Task: estimate the PBEsol result for rhombohedral PtNi₂Ge₄ (R3̄m).
Answer: density of states N(E) averaged over approximately E_F ± 0.2 eV 0.342 states/eV per atom

Task: estimate the PBEsol+D3(BJ) result for simple cubic Bi (Pm-3m).
Answer: density of states N(E) averaged over approximately E_F ± 0.2 eV 0.509 states/eV per atom and average v_F 17.84 10⁵ m/s

Task: estimate the SCAN result for tetragonal CaPt₂GaSn (P4/nmm).
Answer: density of states N(E) averaged over approximately E_F ± 0.2 eV 0.524 states/eV per atom

Q: What does HSE06 give for tetragonal ZrRu₅Si₄ (P4/mmm) (+1.12% [001]/[100] shear strain)?
A: The density of states N(E) averaged over approximately E_F ± 0.2 eV is 0.276 states/eV per atom, the strain energy E_s is -0.427 meV/atom and the shear stress τ is -0.171 GPa.

Q: What does optB86b-vdW give for tetragonal Fe₆GaTl (P4/mmm)?
A: The density of states N(E) averaged over approximately E_F ± 0.2 eV is 0.475 states/eV per atom, the spin polarisation in the vicinity of the Fermi level is -55.14 % and the maximum spin magnetic moment on a single atom is 2.448 μB.

Task: estimate the MS2 result for hexagonal Mg₆CuGa₂ (P6̄2m).
Answer: density of states N(E) averaged over approximately E_F ± 0.2 eV 0.376 states/eV per atom

Q: What does PBEsol give for orthorhombic Fe₃GaN (Cmcm) (+1% (001) biaxial strain)?
A: The density of states N(E) averaged over approximately E_F ± 0.2 eV is 0.845 states/eV per atom, the spin polarisation in the vicinity of the Fermi level is -54.98 %, the maximum spin magnetic moment on a single atom is 1.809 μB, the strain energy E_s is 2.018 meV/atom and the mean in-plane stress (negative in compression) is 2.990 GPa.

Q: What does WC give for orthorhombic Ga₂SSe₂ (Immm)?
A: The density of states N(E) averaged over approximately E_F ± 0.2 eV is 0.386 states/eV per atom.

Q: What does r2SCAN give for tetragonal Au₂Ag₂Ga (P4/mbm)?
A: The density of states N(E) averaged over approximately E_F ± 0.2 eV is 0.301 states/eV per atom.

Q: What does LDA give for tetragonal SrRu₂SiP (I4mm)?
A: The density of states N(E) averaged over approximately E_F ± 0.2 eV is 0.455 states/eV per atom.

Task: estimate the r2SCAN result for Ti2Cu3 (I4/mmm) (-0.5% biaxial strain in the (001) plane).
Answer: density of states N(E) averaged over approximately E_F ± 0.2 eV 0.537 states/eV per atom, spin polarisation in the vicinity of the Fermi level -19.11 % and maximum spin magnetic moment on a single atom 0.523 μB

Q: What does r2SCAN-L give for orthorhombic SrCu₂O₃ (Cmmm)?
A: The density of states N(E) averaged over approximately E_F ± 0.2 eV is 0.323 states/eV per atom.